[PBEsol on HSE06 geometries] monoclinic ZrO2, vacancy–titanium complex (V_{O}–Ti_{Zr}), charge +1, spin 1/2, on the O site with 3 Zr at a mean 2.09 Å, about C1 symmetry, nucleus: Zr with 6 O at 2.00 to 2.25 Å, 3.59 Å from the atom with the most spin (remark: not checked against measurements): quadrupolar coupling constant of ⁹¹Zr = -48.2 MHz